First-principles data

rev-vdW-DF2 predicts that Ti$_{2}$TaMoSe$_{8}$ (Pmm2) (-1.2% biaxial strain parallel to (010)) has a density of states within about 0.4 eV of the Fermi level of 0.520 states/eV per atom, an energy relative to the unstrained cell of 3.581 meV/atom and a mean in-plane stress, positive in tension of -2.156 GPa. r2SCAN+rVV10 gives W$_{2}$MoReS$_{8}$ (P3m1) (+4.5% shear, axes [1$\bar{1}$00] and [0001]) a density of states within about 0.4 eV of the Fermi level of 0.277 states/eV per atom. AM05 gives Fe (I4/mmm) a density of states within about 0.4 eV of the Fermi level of 1.329 states/eV per atom and a largest spin moment on one atom of 1.464 μB. Measurements on Fe (γ (fcc), Fm-3m) find an ordered moment of 0.7 μB (for Fe, approximate, metastable γ-Fe at low temperature). WC predicts that ZrTa$_{7}$C$_{8}$ (I4/mmm) (remark: doubtful) has a density of states within about 0.4 eV of the Fermi level of 0.291 states/eV per atom. DFT-LDA predicts that Sr2NbRuO6 (I4/m) (remark: doubtful) has a density of states within about 0.4 eV of the Fermi level of 0.351 states/eV per atom. GGA-PBE gives Ti$_{2}$Ni (Fd$\bar{3}$m) (+2.4% uniaxial strain parallel to [001]) a density of states within about 0.4 eV of the Fermi level of 1.480 states/eV per atom. GGA-PBE predicts that LaSb$_{2}$ (Cmce) (under biaxial strain of +2.4% in the (001) plane, other dimensions fixed) (remark: doubtful) has a density of states within about 0.4 eV of the Fermi level of 0.417 states/eV per atom. GGA-PBEsol predicts that HfTaAl$_{3}$C$_{4}$ (P$\bar{6}$m2) (+0.8% uniaxial strain parallel to [1$\bar{1}$00]) has a density of states within about 0.4 eV of the Fermi level of 0.134 states/eV per atom, an energy relative to the unstrained cell of 0.741 meV/atom and a uniaxial stress, positive in tension of 2.770 GPa. GGA-PBE predicts that ScTaSbP (P$\bar{6}$m2) (P$\bar{6}$m2 configuration, 30% heteroatomic pairs) has a density of states within about 0.4 eV of the Fermi level of 0.400 states/eV per atom. GGA-PBEsol gives Sr3HfVO7 (I4mm) a density of states within about 0.4 eV of the Fermi level of 0.221 states/eV per atom, a spin polarisation near the Fermi level of 71.62 % and a largest spin moment on one atom of 0.651 μB. GGA-PBE gives ZrNbN$_{2}$ (R$\bar{3}$m) a density of states within about 0.4 eV of the Fermi level of 0.397 states/eV per atom and an energy relative to the P3m1 order of -10.69 meV/atom. r2SCAN+SOC predicts that Ta$_{6}$NbC$_{7}$ (Immm) (+2% biaxial strain parallel to (010)) has a density of states within about 0.4 eV of the Fermi level of 0.323 states/eV per atom.